Calculated properties

compound & system & functional & remark & result \\
\hline
multilayer WSe$_{2}$ (layers: 5, stacking: AbA CaC AcA CaC AbA) & sites labeled bottom to top, uppercase for anions and lowercase for cations & r2SCAN+rVV10 & not checked against measurements & valence band maximum at the Γ point with respect to the top-surface vacuum level -5.111 eV; layer-resolved VBM weight (layer 1, numbered bottom to top) 7 %; layer-resolved VBM weight (layer 2, numbered bottom to top) 26 %; layer-resolved VBM weight (layer 3, numbered bottom to top) 35 %; layer-resolved VBM weight (layer 4, numbered bottom to top) 26 %; layer-resolved VBM weight (layer 5, numbered bottom to top) 7 % \\
stack of α-In2Se3 (fourfold side down), α-In2Se3 (fourfold side down) and α-In2Se3 (fourfold side up) (bottom to top) in AbBcA CbBaC AcBbA stacking & sites labeled bottom to top, uppercase for anions and lowercase for cations & r2SCAN+rVV10 & not checked against measurements; rough, as the gap is nearly or fully closed & top of the valence band at 0.30 of the distance from Γ to M referred to the vacuum level above -5.274 eV; layer-resolved VBM weight (layer 1, numbered bottom to top) 0.00 %; layer-resolved VBM weight (layer 2, numbered bottom to top) 65 %; layer-resolved VBM weight (layer 3, numbered bottom to top) 35 %; Γ-point CB edge position vs. top vacuum level -5.213 eV; share of the CBM partial charge density in layer 1 from the bottom 91 % \\
2L MoS$_{2}$ (3R, AbA/BcB) & under a normal load of 2 GPa, stacking sequence read from the bottom, uppercase = anion & rev-vdW-DF2 & not checked against measurements & valence band edge E$_{v}$ relative to the vacuum above the top surface -5.590 eV; E$_{C}$ − E$_{vac}$,top -4.518 eV \\
an antiparallel bilayer of WS2 in AbA BaB stacking & sites lettered from the bottom, anions in capitals & optB86b-vdW & not checked against measurements & valence band edge E$_{v}$ relative to the vacuum above the top surface -5.537 eV; E$_{C}$ − E$_{vac}$,top -4.106 eV \\
a stack of MoS2, WS2 and MoS2 (bottom to top) in AbA CaC AcA stacking & sites lettered from the bottom, anions in capitals, strained to a common lattice & rev-vdW-DF2 with spin-orbit coupling & not checked against measurements & valence band maximum at the Γ point with respect to the top-surface vacuum level -5.497 eV; layer-resolved VBM weight (layer 1, numbered bottom to top) 22 %; layer-resolved VBM weight (layer 2, numbered bottom to top) 63 %; layer-resolved VBM weight (layer 3, numbered bottom to top) 15 %; CBM energy at 0.53 of the distance from Γ to K, referenced to the top-surface vacuum level -4.463 eV; share of the CBM partial charge density in layer 1 from the bottom 22 % \\
a stack of MoSe2, MoSe2 and WSe2 (bottom to top) in AbA CaC AbA stacking & sites lettered from the bottom, anions in capitals, strained to a common lattice & rev-vdW-DF2 & not checked against measurements & valence band edge E$_{v}$ relative to the vacuum above the top surface -5.238 eV; E$_{C}$ − E$_{vac}$,top -4.201 eV \\
4-layer stack of H-MoTe2 in AbA CaC AcA CbC stacking & sites labeled bottom to top, uppercase for anions and lowercase for cations & optB86b-vdW & not checked against measurements & valence band edge E$_{v}$ relative to the vacuum above the top surface -5.004 eV; E$_{C}$ − E$_{vac}$,top -4.158 eV \\
two-layer WSe$_{2}$/WSSe heterostack (bottom to top: WSe$_{2}$, then Se-W-S, on sites AbA BaB) & stacking written from the bottom layer up, anion sites capitalized, lattice mismatch fully accommodated by strain & rev-vdW-DF2 with spin-orbit coupling & not checked against measurements & valence band maximum at the K point with respect to the top-surface vacuum level -5.773 eV; layer-resolved VBM weight (layer 1, numbered bottom to top) 98 %; layer-resolved VBM weight (layer 2, numbered bottom to top) 2 %; CBM energy at 0.55 of the distance from Γ to K, referenced to the top-surface vacuum level -4.649 eV; share of the CBM partial charge density in layer 1 from the bottom 77 %; share of the CBM partial charge density in layer 2 from the bottom 23 % \\
a 4-layer stack of BN in Ab Ba Ac Ca stacking & sites lettered from the bottom, anions in capitals & LDA & not checked against measurements & valence band edge E$_{v}$ relative to the vacuum above the top surface -5.984 eV; E$_{C}$ − E$_{vac}$,top -1.952 eV \\
a bilayer of α-In2Se3-type Ga2Se3 (fourfold side down) in AbBcA CbBaC stacking & sites lettered from the bottom, anions in capitals & LDA & not checked against measurements; rough, as the gap is nearly or fully closed & valence band edge E$_{v}$ relative to the vacuum above the top surface -6.168 eV; E$_{C}$ − E$_{vac}$,top -6.103 eV \\
a parallel bilayer of InSe in AbbA BccB stacking & under a vertical pressure of 1 GPa, sites lettered from the bottom, anions in capitals & r2SCAN+rVV10 & not checked against measurements & VBM relative to the vacuum level above (at 0.19 of the way from Γ to K) -5.867 eV; layer-resolved VBM weight (layer 1, numbered bottom to top) 50 %; layer-resolved VBM weight (layer 2, numbered bottom to top) 50 %; Γ-point CB edge position vs. top vacuum level -4.412 eV; share of the CBM partial charge density in layer 1 from the bottom 48 %; share of the CBM partial charge density in layer 2 from the bottom 52 % \\
Janus S–W–Te monolayer (H-WSTe) placed S face down on single-layer MoSe$_{2}$ with the AbA CbC stacking pattern & stacking written from the bottom layer up, anion sites capitalized, lattice mismatch fully accommodated by strain & optB86b-vdW & not checked against measurements & valence band edge E$_{v}$ relative to the vacuum above the top surface -3.871 eV; E$_{C}$ − E$_{vac}$,top -3.225 eV \\